Computed values

elementary step CCCH2O* + * → CH2CC* + O* on Ir(100); harmonic transition-state theory on r²SCAN+rVV10//rev-vdW-DF2 (remark: the same calculation in rev-vdW-DF2 missed its lab check on barriers); lg(k_fwd/s⁻¹) at 200 °C 4.5; lg(k_fwd/s⁻¹) at 300 °C 6.1; lg(k_fwd/s⁻¹) at 400 °C 7.2; log10 of the reverse rate constant in s⁻¹ at 300 °C, per site at unit coverages 0.8
first saddle point for oxidation of the Si-Si bond of Si(SiH3)2(OH)-SiH3, a cluster model of silicon, by H2O2 in water, 4 further explicit waters, etchant at 1 mol/L, multistep oxidation; at this point: Si-O forms and H transfer; B3LYP-D4/C-PCM; length of the Si–Si bond to the leaving group 2.364 Å; imaginary frequency (absolute value) 306 cm-1; Si-O distance (forming bond) 2.055 Å; angle between the forming bond and the leaving-group bond 84 °
amorphous In-Ga-Zn oxide (In:Ga:Zn = 3:2:1), O atom (bonded to 2 In and 1 Ga; 3.00 Å from the defect) at an O vacancy holding one H (charge +1; as H on metal; the missing O was bonded to 3 In and 1 Ga; nearest metals In at 2.1 Å, In at 2.3 Å, In at 2.3 Å, Ga at 2.4 Å and Ga at 3.7 Å); DFT (r2SCAN) (remark: not checked against measurements; a learned potential made the glass; without the cell's charged background, about 0.2 eV higher per unit of positive charge; with the core hole its sign may differ); O 1s binding energy shift without final-state effects, relative to the O average in the defect-free film -0.21 eV; initial-state oxygen 1s core-electron binding energy minus that of the same atom without the defect 0.10 eV
Mo(V) Σ3 (111)/[1-10] symmetric tilt grain boundary, bcc Mo host with V at the boundary, one solute per 0.69 nm² of boundary area; DFT-PBEsol (remark: only its sign in r2SCAN was checked against measurements); effect of solute on work of separation, per solute atom, Rice-Wang (positive = cohesion-enhancing, negative = embrittling), ground-state solute site on either fracture surface 0.00 eV
amorphous In-Zn-O with In:Zn = 5:1, O atom (bonded to 4 In; 3.54 Å from the defect) at an O vacancy (charge +2; the missing O was bonded to 4 In; nearest metals In at 2.4 Å, In at 2.4 Å, In at 2.6 Å, In at 2.7 Å and In at 3.6 Å); DFT (r2SCAN) (remark: such values missed their lab check; a learned potential made the glass); electric quadrupole coupling constant C_Q of the O-17 nucleus 2.43 MHz; electric field gradient asymmetry parameter 0.04
bare (10-10) face of AlN, C atom (bonded to 2 H and C, and to Al of the surface) of intact adsorbed AlEt3, adsorbate coverage of 1.08 per nm²; r²SCAN+rVV10 (remark: partly dissociated, with a bond stretched by over 18%; at best metastable, as a reacted form is lower); d_min(C–H) 1.10 Å; max. C-H bond distance 1.11 Å; C-C bond distance 1.54 Å; length of the C-Al bond to the substrate 2.08 Å; height above the topmost non-hydrogen atom of the adsorbate-free surface 2.1 Å
rutile TiO2 (P42/mnm), Cu on Ti's site, net spin 3 μB at charge 0 and 2 μB at charge -1; hybrid DFT (HSE06) (remark: the same atoms are lower as another defect; depends on the cell's size; such values missed their lab check); effective phonon energy at charge 0, 0/-1 configuration coordinate 29 meV; lattice relaxation energy in charge state -1, starting from the relaxed structure of charge state 0 1.15 eV; Huang–Rhys factor in charge state -1, starting from the geometry of charge state 0 32; effective phonon energy at charge -1, 0/-1 configuration coordinate 30 meV; 0 K emission peak width (FWHM) for capture of a CBM electron by the 0 charge state 0.48 eV
tetragonal TiAl3 (titanium trialuminide) (I4/mmm), bromine trapped by the titanium vacancy; PBEsol on rescaled r²SCAN geometries (remark: not checked against measurements); log₁₀ cv for 50% Br trapping at 100 °C (cv in vacancies per host atom) -50.3; log₁₀ cv for 50% Br trapping at 400 °C (cv in vacancies per host atom) -27.9; log₁₀ cv for 50% Br trapping at 800 °C (cv in vacancies per host atom) -17.6